Calculated properties

vdW-DF3-opt2 run on Tl2PdSe2 (Cmc2_1, No. 36) finished: calculated band-gap energy = 0.00 eV
rev-vdW-DF2 run on GeSe (germanium monoselenide) (Cmcm, No. 63) finished: formation energy from the elements = -0.24 eV per atom; vs measured: GeSe (Pnma): formation enthalpy -50.3 kJ/mol (298.15 K, fluorine combustion calorimetry)
r2SCAN run on AgCuIn2S4 (I-4, No. 82) finished: mean atomic volume = 22.8 Å³ per atom
G0W0@r2SCAN run on Ag3Zn5Al3 (P3m1), start: r²SCAN finished: hot-hole lifetime at 2 eV (G0W0) = 13.9 fs, inelastic mean free path (IMFP) of 2 eV holes from G₀W₀ = 13.3 nm, single-shot GW inelastic MFP of excited electrons at 5 eV = 4.3 nm
r2SCAN run on Zr3AlC (Cmcm, No. 63) finished: formation energy from the elements = -0.68 eV per atom
r2SCAN run on Mg4Ti2Ta3N9 (P-3m1) finished: second-highest principal plasma energy divided by the highest = 1, solar absorptance of a flat surface = 53 %, daylight transmittance at a film thickness of 200 nm = 4 %, LSPR quality factor −ε′/ε″ (λ = 555 nm) = 0.00, reflectivity R(λ = 555 nm) = 17 %, reflectance difference between polarizations at 555 nm = 2 points
r2SCAN0, of the electrons alone, at long wavelengths run on K2PbF6 (potassium hexafluoroplumbate) (P-3m1, No. 164) finished: birefringence δ = 0.021, index of refraction = 1.446
r2SCAN+U run on LiPdCrO4 (Imma) finished: mean atomic volume = 10.5 Å³ per atom